Simulation summary

1. TiSnO3 (space group R3m), (10-10) surface: DFT-r2SCAN surface energy 0.69 J/m^2